Formula  Space group  Case  Theory  Drude plasma frequency [eV]
tetragonal Sc2Fe3Si5  No. 128  -  r2SCAN, from the optical spectrum  1.55
LiCuSb  F-43m  wavelength: 555, thickness: 10  PBEsol, from the optical spectrum  6.70
tetragonal KCu4S3  No. 123  -  r2SCAN+rVV10, from the optical spectrum  2.23
tetragonal Li2CaMg2Cd5  No. 123  -  r2SCAN, from the optical spectrum  6.53
trigonal RbNb3S6  No. 164  wavelength: 555, thickness: 200  r2SCAN, from the optical spectrum  2.29
rhombohedral BeTi3N4  No. 160  -  r2SCAN+rVV10, from the optical spectrum  3.78
BaHg2Tl6  P-31m  wavelength: 633, thickness: 10  r2SCAN, from the optical spectrum  4.93
CaPt2B2  C2/m  wavelength: 633, thickness: 10  PBEsol, from the optical spectrum  2.98
Pd3Ag5Cd8  P4/mmm  -  r2SCAN, from the optical spectrum  7.76
rhombohedral Ti2Al7C  No. 166  -  r2SCAN, from the optical spectrum  6.37
BaAgO2  P4/mmm  wavelength: 633, thickness: 200  PBEsol, from the optical spectrum  4.30
tetragonal BaHgSbP  No. 129  -  r2SCAN+rVV10, from the optical spectrum  4.39
BaMg3In2  P6/mmm  -  r2SCAN, from the optical spectrum  4.72
Ta2N3  P-4m2  -  r2SCAN, from the optical spectrum  4.04
BaMg2RhH8  R-3m  -  r2SCAN+rVV10, from the optical spectrum  2.78
MoReO6  Fm-3m  -  r2SCAN, from the optical spectrum  4.82